DFT results

RPBE predicts that Cr migration along the hcp Ru (10-12)[1-210] symmetric tilt GB (remark: the same calculation in r2SCAN missed its lab check) has a relative energy of substitutional Cr, referenced to the most stable Cr state there of 0.00 eV, an energy of substitutional Cr paired with an Ru-site vacancy, relative to the lowest-energy Cr state there of 1.50 eV and a relative stability of the Cr interstitial/interstitialcy (energy above the lowest-energy Cr state there) of 2.91 eV. HISS predicts that an interstitial H atom in amorphous InGaSnZnO of composition In:Ga:Sn:Zn = 2:1:1:2 (N = 145 atoms, sample 4) (remark: a learned potential made the glass; not checked against measurements) has a conduction band minimum minus the (+1/-1) transition level from the lowest formation energy over sites in each charge state (only the hydride included for -1) of -0.64 eV and an EC − ε(+1/-1) with each charge state at its lowest-energy site of -0.39 eV. ωB97X-D3(BJ) gives the gas-phase abstraction Pt(CH3)2(CO)2 + O → Pt(CH2)(CH3)(CO)2 + OH a r(C–H) of the reacting bond in the first reactant of 1.10 Å, a MBO of the reacting C–H bond in reactant 1 of 0.95, an atomic charge of Pt in the first reactant from Hirshfeld population analysis of 0.27 e and a q_Hirshfeld(C) at the reaction site in the first reactant of -0.26 e. collision theory for hard spheres 5 Å across predicts that the gas-phase abstraction W((CH3)3CN)2(N(CH3)2)2 + OH → W((CH3)3CN)2(CH3NCH2)(N(CH3)2) + H2O (remark: not checked against measurements; no saddle was found, and the real rate may be far lower) has a log10 of the upper-bound bimolecular rate constant in cm³/(molecule·s) at 100 °C (high-pressure limit) of -9.3, a log10 of the upper-bound bimolecular rate constant in cm³/(molecule·s) at 200 °C (high-pressure limit) of -9.2, a log10 of the upper-bound bimolecular rate constant in cm³/(molecule·s) at 300 °C (high-pressure limit) of -9.2 and a log10 of the upper-bound bimolecular rate constant in cm³/(molecule·s) at 400 °C (high-pressure limit) of -9.1. r2SCAN on HSE06 geometries predicts that the complex formed by a missing Y atom and a F atom occupying an O lattice site in C-type Y2O3 (charge -1, spin 1/2, on the Y site with 6 O at a mean 2.28 Å, about C1 symmetry, nucleus: F with 3 Y at 2.26 to 2.41 Å, part of the defect, 5.05 Å from the atom with the most spin) (remark: this charge is never the stable one) has a net spin within the atom's Voronoi cell of 0.000 electrons. r2SCAN gives a Ga atom (bonded to 5 O; 3.93 Å from the defect) at an O vacancy holding two H (charge 0; as two H on metals; the missing O was bonded to 4 In; nearest metals In at 2.2 Å, In at 2.3 Å, In at 2.4 Å, In at 2.8 Å and Zn at 3.0 Å) in amorphous In-Ga-Zn oxide (In:Ga:Zn = 2:1:3) (remark: such values missed their lab check; a learned potential made the glass) a ⁷¹Ga NMR quadrupolar coupling parameter C_Q of -5.9 MHz and an EFG tensor asymmetry of 0.73. r2SCAN molecular dynamics gives one impact of a neutral 50 eV Ar atom on clean Si(100) surface with the p(2×2) buckled-dimer reconstruction (straight down the normal, aimed 1.31 Å off the Si atom sitting 0.7 Å below the top and 0.90 Å off the Si atom sitting 1.4 Å below the top, slab at 0 K, at the point of strongest force on the projectile) (remark: one trajectory, not a mean) a force acting on the projectile of 44.9 eV/Å, an instantaneous distance of the projectile from the nearest silicon atom of 1.46 Å and a kinetic energy carried by the projectile of 16.05 eV. DD-RSH-CAM predicts that the Ag interstitial in orthorhombic Sb2Se3 [Pnma, No. 62] (remark: a lower state may be missing; a charge may not be stable; this method missed its lab check) has a q_max (stable charge states) of 3 e. TASK predicts that B on Si's site near the interface of Si4O5N2 on Si(001) (7.7 Å into the Si from interface 1) (remark: one site in one model; shallow levels aren't counted) has a q for all EF within the Si band gap of -1 e. r2SCAN+rVV10 gives the reaction Co(CO)3(NO) → Co(CO)2(NO)* + CO (neutral ligand's displacement) on β-Si3N4(0001) surface with 6.0 NH2/nm² and 6.0 NH/nm² (in-plane supercell area 1.50 nm²) a length of the newly formed Co-N bond in the product of 2.06 Å. HSE06 gives a Mn atom occupying a Mo lattice site in 2H-MoSe2 (remark: a charge may not be stable; this method missed its lab check) a lower end of the stable charge-state range of -3 e. r2SCAN gives an O atom (bonded to 1 Ga and 2 Zn; 3.42 Å from the defect) at an O vacancy holding one H (charge -1; as H on metal; the missing O was bonded to 1 In, 1 Ga and 2 Zn; nearest metals In at 2.0 Å, Zn at 2.0 Å, Zn at 2.1 Å, Ga at 2.2 Å and Zn at 3.4 Å) in amorphous 1:1:2 indium-gallium-zinc oxide (remark: not checked against measurements; a learned potential made the glass; metals trap two of the electrons, and in HSE06 such forms are almost never as stable as charge +1; without the cell's charged background, about 0.2 eV higher per unit of positive charge; with the core hole its sign may differ) an initial-state contribution to the O 1s binding energy shift from the average over O atoms in the defect-free film of -0.27 eV and an initial-state O 1s core-level shift (CLS) from the same atom's binding energy in the pristine structure of -0.03 eV.